First-principles data

At the HSE06 ΔSCF on r2SCAN+rVV10 geometries level, a Br atom (bonded to Al of the surface; accepting an H bond from O) of reacted HBr (split into Br (on Al) and H (on O)) on hydroxyl-terminated alpha-Al2O3(0001) with 5.1 terminal and 5.1 bridging OH groups per square nanometer (θ = 0.73 nm⁻²) (remark: not checked against measurements; other products may be lower) shows a chemical shift ΔEb of the bromine 3d5/2 binding energy relative to bromine bonded to hydrogen in HBr vapour of -2.69 eV.

At the PBEsol ΔSCF on r2SCAN+rVV10 geometries level, an F atom (in F4W; bonded to W; F-W 1.85 Å) of the adsorbed product of the step WF5* → WF4* + F* (earlier: WF6 dissociates at its bond to F) on pristine (-111) facet of m-HfO2 (θ = 0.76 nm⁻²) (remark: its lab check passed, but had no case like this; the product may have lower forms; less sure, as electrons probably drifted into a level that the hole pulls down) shows a F 1s binding energy (referenced to the vacuum level of the adsorbate-free surface, calibrated to one measured line) of 690.65 eV.

At the r2SCAN level, K substituting for Ta in amorphous Ta50C25N25 (averaged over the different sites) (remark: a learned potential made the glass) shows a net atomic charge of K from Bader analysis of 0.59 e, a VB(K) of 13.5 Å^3, a μ(K) of 0 μ_B and a nearest-neighbour distance from K of 2.40 angstrom.

At the ωB97M-V/SMD//B3LYP-D4 level, the cleavage by F⁻ ion in water of the Si-O bond linking SiH(CH3)2 and OSiH3 in a cluster model of a silylated oxide or low-k film (extra explicit waters: 3, etchant: 1 M, mechanism: associative) (remark: this method missed its lab check) shows a ΔE‡_elec(gas) contribution to ΔG‡ (25 °C) of -58.2 kJ mol⁻¹, a continuum solvation contribution to the Gibbs energy of activation at 25 °C of 59.2 kJ mol⁻¹, a ΔZPE term of the free-energy barrier ΔG‡ at 25 °C of 9.8 kJ mol⁻¹, a thermal enthalpy component of the free energy barrier at 25 °C of -3.7 kJ mol⁻¹ and an entropic component of the activation free energy (−TΔS, 25 °C) of 62.7 kJ mol⁻¹.

At the HISS level, an O vacancy near the interface of amorphous La2O3 on amorphous SiO2 (3.1 Å into the amorphous La2O3 from interface 1, at a site bonded to 4 La) (remark: one site in one model; the glass itself may hold the carrier; a charge may be bound only by the small cell; the same calculation in HSE06 missed its lab check) shows a (0/-1) charge transition level above the VBM of amorphous La2O3 of 4.96 eV.

At the PBE0-D3(BJ)//ωB97X-D3(BJ) level, the gas-phase reaction Nb(N(CH3)2)5 + Si2H6 → NbH(N(CH3)2)4 + CH3N(CH3)SiH2SiH3 (remark: not checked against measurements) shows an activation enthalpy at 298 K relative to the separated reactants on the singlet surface of 41.0 kJ mol⁻¹.

According to rev-vdW-DF2, SiCl4/Si-terminated Mo3Si(110) with an N precoverage of 11.8 nm⁻² (simulation cell of 1.35 nm² in the surface plane) (remark: the surface itself rearranges; the layer rearranges into a lower form than its reference; may include a further rebuilding of the surface) has a net adsorbate charge (Bader partitioning of the electron density) of -0.01 e, a ΔWF on adsorption of -0.18 eV and a maximum harmonic vibrational wavenumber of the adsorbate of 598 cm^-1.

At the rev-vdW-DF2//r2SCAN+rVV10 level, the etch step *Ni + *I → NiI(g) (the Ni is an adatom, and takes I from the terrace) on Ni(111) at a terrace loading of 1.2 I/nm² (lateral cell area of 0.83 nm²) (remark: not checked against measurements) shows a reaction energy excluding product desorption of 0.00 eV and a ΔE_rxn with the product adsorbed in its lowest-energy form found of -0.11 eV.

According to r2SCAN, the La-Si pair (La_Zr–Si_Zr) in monoclinic zirconium(IV) oxide (#14) (charge state -1) has an avg. Bader charge (2 O sites, 1.4 Å from defect center) of -1.49 e, a q_Bader(O) for one atom 2.4 Å from the defect center of -1.50 e, a q_Bader(O) for one atom 2.7 Å from the defect center of -1.35 e, a q_Bader(O) for one atom 2.8 Å from the defect center of -1.30 e, a q_Bader(O) for one atom 3.0 Å from the defect center of -1.52 e and an avg. Bader charge (2 O sites, 3.1 Å from defect center) of -1.33 e.

According to r2SCAN, an O atom (of a hydroxyl; neighbours Ga at 1.90 Å (which has 3 O), Ga at 1.97 Å (5 O); H at 0.968 Å; 0.97 Å from the defect) at interstitial H (charge -1; as a hydroxyl; nearest metals Ga at 2.4 Å, Ga at 2.5 Å, Zn at 2.8 Å, Ga at 2.9 Å and Ga at 3.0 Å) in Ga-Zn-O in the amorphous phase (Ga:Zn at. ratio 5:1) (remark: such values missed their lab check; a learned potential made the glass; metals trap two of the electrons; includes a lasting rearrangement of the glass) has a nuclear quadrupole coupling constant C_Q of ¹⁷O of -6.51 MHz and an electric-field-gradient (EFG) asymmetry η of 0.76.

According to RPBE, La at the coincidence interface of Mo(001) with TiN(001) (one solute atom per 0.79 nm², matched at 8:9 surface cells, rotated by 45°, TiN strained by -0.7% and -0.7%) (remark: not checked against measurements; an idealized interface, with no sites tried inside the TiN) has an E_seg at the most favorable segregation site, relative to a substitutional site in bulk Mo (negative if bound) of -3.01 eV.

According to detailed balance with unit sticking on r2SCAN+rVV10//rev-vdW-DF2, CF4(ads) on Ir(100) (remark: the same calculation in rev-vdW-DF2 missed its lab check on binding energies) has a common logarithm of the desorption rate coefficient k_des in s⁻¹ at 200 °C of 12.5, a common logarithm of the desorption rate coefficient k_des in s⁻¹ at 300 °C of 12.7 and a common logarithm of the desorption rate coefficient k_des in s⁻¹ at 400 °C of 12.9.

According to optB86b-vdW on r2SCAN geometries, a Cu dopant on a Si site (Cu_Si) in rhodium monosilicide (#62) (rich limits from the elemental reference phases or the onset of spontaneous vacancy formation, neglecting secondary compound phases) (remark: not checked against measurements) has a Cu impurity formation energy in the Rh-rich limit, referenced to bulk Cu of 0.81 eV and a Cu impurity formation energy in the Si-rich limit, referenced to bulk Cu of 2.38 eV.

At the PBEsol at r2SCAN's lattice level, the Li-Si pair (Li_Ga–Si_Ga) in β-gallium sesquioxide (charge -1, at a 4-fold site of Ga and a 6-fold site of Ga, C1 symmetry, local vibrational mode: the 2nd highest of 4, mainly a stretch of O-Si) (remark: its lab check passed, but had no case like this) shows a harm. freq. of 848 cm^-1.

According to ωB97M-V/SMD//B3LYP-D4, Si-N bond breaking by acid hydrolysis (H3O⁺ in water, Si3N4 cluster model SiF3-NHSiH3) (no additional explicit waters, 1 M etchant, associative pathway) (remark: this method missed its lab check; with so few waters the separated reactants lie too high, so the etchant seems too reactive) has a G(reactant complex) − G(separated reactants) at 25 °C of 20.8 kJ mol⁻¹, a Gibbs free energy change at 25 °C from the separated reactants to transition state 1 (Si-O bond-forming step) of 25.2 kJ mol⁻¹, a Gibbs energy of the addition intermediate at 25 °C measured from the isolated reactants of -14.0 kJ mol⁻¹, a Gibbs free energy ΔG at 25 °C of the second transition state, in which the Si–N bond breaks and H is transferred, referenced to infinitely separated reactants of 76.7 kJ mol⁻¹ and a Gibbs free energy of the product complex relative to the separated reactants at 25 °C of -76.7 kJ mol⁻¹.

According to rev-vdW-DF2, the band of the rock of CH3 bonded to Si (the 3rd highest in wavenumber of 3 such; one mode per cell) at the reacting site after the step Hf-O-H* + SiMe3(NMe2) → Hf-O-SiMe3* + HNMe2 (earlier: HfCl4 binds at O-H and loses Cl as HCl, then H2O replaces the grafted group's Cl with OH, releasing HCl (three times)) on Q³ α-cristobalite SiO2(101) surface (4.9 SiOH nm⁻²) (lateral cell size 1.6 nm²) (remark: such values missed their lab check in r2SCAN+rVV10; another conformer than in r2SCAN+rVV10; the product may have lower forms) has a harm. freq. of 658 cm^-1.

According to r2SCAN, an In atom (bonded to 5 O; 2.25 Å from the defect) at an O vacancy (charge +2; the missing O was bonded to 3 In and 1 Zn; nearest metals Zn at 2.0 Å, In at 2.2 Å, In at 2.6 Å, Zn at 2.8 Å and In at 3.2 Å) in a-InGaZnO (In:Ga:Zn = 2:1:2) (remark: such values missed their lab check, which had only other elements; a learned potential made the glass) has a ¹¹⁵In NQCC (C_Q) of 215 MHz and an electric-field-gradient (EFG) asymmetry η of 0.40.

At the r2SCAN+rVV10 level, one CH4 molecule in vitreous TiSi2O6 (guest in the most stable position of one cell, its centre 2.75 Å from the nearest atom of the empty glass, nearest guest–host pair H–O at 2.48 Å) (remark: not checked against measurements; a learned potential made the glass; bonds of the glass change; counted from a lower form of the glass) shows an incorporation energy E_inc (free-gas reference, negative means bound) of 0.00 eV and a zero-point energy correction to the solution energy of 0.10 eV.

According to G0W0@ωB97X-D3(BJ)//ωB97X-D3(BJ), gaseous Mo(NCMe) (name: (acetonitrile)molybdenum) (remark: not checked against measurements) has a binding energy of occupied level 1 counted down from the HOMO, degenerate levels counted once of 7.2 eV, a binding energy of occupied level 2 counted down from the HOMO, degenerate levels counted once of 7.2 eV, a binding energy of occupied level 3 counted down from the HOMO, degenerate levels counted once of 7.4 eV, a binding energy of occupied level 4 counted down from the HOMO, degenerate levels counted once of 8.0 eV, a binding energy of occupied level 5 counted down from the HOMO, degenerate levels counted once of 8.3 eV and a binding energy of occupied level 6 counted down from the HOMO, degenerate levels counted once of 11.2 eV.

At the transition-state theory on r2SCAN+rVV10 level, an isolated V adatom on F-passivated Si(111) with one F per top-layer Si atom (remark: this method missed its lab check on barriers; may depend on the cell and k-mesh; assumes that the spin changes freely along the path; an idealized termination) shows a hopping rate per path in the easiest direction at 25 °C of 1.3e+10 s⁻¹, a hopping rate per path in the easiest direction at 100 °C of 4.2e+10 s⁻¹ and a hopping rate per path in the easiest direction at 250 °C of 1.6e+11 s⁻¹.

At the HSE06 level, an H at an O vacancy site in amorphous In W oxide with In and W in the atomic ratio 5:1 (average over 3 sites with 2 In around the site) (remark: a learned potential made the glass; not checked against measurements; leaves out levels buried in the valence band; some of its traps are shallow in r2SCAN, and may ionise in a larger cell) shows an EKS − E_CBM for the filled defect level, q = -1 of -1.18 eV.

At the r2SCAN with semicore states level, an O atom (bonded to 1 In and 2 Ga at 1.88 to 2.14 Å) in In-Ga-O in the amorphous phase (In:Ga at. ratio 2:1) (defect-free, melt-quenched sample 7) (remark: such values missed their lab check; a learned potential made the glass) shows a nuclear quadrupole coupling constant C_Q of ¹⁷O of 5.68 MHz.

According to rev-vdW-DF2, solid Fe(C6H12NS2)3 (C6H12NS2 has SMILES CCN(C(=S)[S-])C(C)C) (4 formula units per primitive cell of the P21/c molecular crystal) has a mean distance between bonded iron and sulfur atoms of 2.293 angstrom, a min. intermol. S-H dist. of 2.62 angstrom, a min. intermol. S-C dist. of 3.37 angstrom and a minimum intermolecular H–H distance of 2.17 angstrom.

According to HSE06, the Mg-Si pair (Mg_Al–Si_Al) in rhombohedral lanthanum aluminium oxide (most stable configuration of each charge state) (remark: rough, as the host's stress is far from linear; not checked against measurements) has a defect relaxation volume for q = 0 of 2.3 Å^3, a strain derivative of the formation energy in charge state 0 under tensile biaxial strain in the (001) plane of -49 meV/%, a strain derivative of the defect formation energy for uniaxial stress along [100] (tensile strain positive), charge state 0, minimum over defect orientations of -17 meV/% and a strain sensitivity of the defect formation energy under [100] uniaxial tensile stress, signed maximum over orientations (q = 0) of -1 meV/%.

According to CCSD(T)//PBE0-D3(BJ), the gas-phase reaction CoF2 + NH3 → CoF(NH2) + HF (remark: not checked against measurements; the program warned about an electronic state) has a reaction enthalpy change, ΔH_rxn (298 K) of 56.4 kJ mol⁻¹.

At the PBEsol + non-self-consistent spin-orbit coupling on rescaled r2SCAN geometries level, an unsupported 0.77-nm-thick nanosheet with (0001) faces, made of Al3Ir (#194) (6 atomic layers, Al termination top and bottom, bulk-truncated d12 = 1.32 Å to the mixed Al/Ir layer, 300 K, I ∥ [1-100]) (remark: not checked against measurements; run without spin, though it may be magnetic) shows a Sharvin conductance per unit width of 6.47 G₀/nm, an area-specific ballistic conductance G_bal/A of 0.648 ×10¹⁵ S/m², a ballistic conductance per area normalized to the bulk value of 2.48 and a fraction of bulk conductivity at the same constant scattering time of 2.04.

According to rev-vdW-DF2//r2SCAN+rVV10, initially bare bixbyite Y2O3(111), after replacing 0.5 O per nm² by 2 Br each (1.94 nm² cell) has a change in vacuum level on surface modification, aligned to the potential in the slab interior of 0.35 eV.

At the LC-ωPBE-D3(BJ)/SMD//B3LYP-D4 level, the aqueous cleavage of the Si-C bond of Si(OH)2-CH2 in the ring Si(OH)2CH2(SiH2CH2) (a cluster model of SiC or SiCO) by acid hydrolysis with H3O⁺ (3 further explicit H2O molecules, [etchant] 1 M, other than the lowest path found, dissociative pathway) (remark: this method missed its lab check; rough, as a constrained structure stands in for a saddle; probably too high, as the hydronium must stay beside the bond) shows an effective activation Gibbs energy at 25 °C (maximum rise above the lowest preceding minimum, reactants included) of 116.9 kJ mol⁻¹.

At the HSE06 level, Hf on La's site next to interstitial O in hexagonal La2O3 (P-3m1) (in its lowest form at each charge) (remark: not checked against measurements) shows a (1+/2+) charge transition level above the VBM of 0.52 eV, a pressure dependence of the (+2/+1) level above EV, d(ET − EV)/dP of -24 meV/GPa and a d[EC − ε(+2/+1)]/dP of 29 meV/GPa.

According to rev-vdW-DF2, cyclo[CH(SiI2)CHCHCHCH](ads) → cyclo[CH(SiI)CHCHCHCH](ads) + I(ads) over Si-terminated Mo5Si3 (110) (remark: this method missed its lab check; only an estimate, as no saddle converged) has a forward activation barrier from the adsorbed reactant of 0.22 eV.

According to optB88-vdW//rev-vdW-DF2, SiH3SiH2 on Si-precovered Rh(211) (3.7 Si/nm²) (simulation cell of 1.07 nm² in the surface plane) (remark: the same calculation in rev-vdW-DF2 missed its lab check on clean surfaces; a bond is so stretched that an adsorbate may be little more than its pieces; a pose with a barely broken bond is lower; an adsorbed state may be short-lived; the clean surface was searched harder than the layer) has a ΔE_ads relative to the clean surface (positive = weaker adsorption) of 0.18 eV.

According to r2SCAN, Al_i in amorphous HfAl2O5 (charge state q = +3, arithmetic mean over cells) (remark: a learned potential made the glass; a saddle is unconfirmed) has a q_Bader(Al) at the migration saddle of 2.57 e, a N↑ − N↓ at the saddle point of migration of 0.0 μ_B, a NN distance of Al (migration transition state, TS) of 1.74 angstrom and a transition-state strain energy of the glass matrix for migration of 7.45 eV.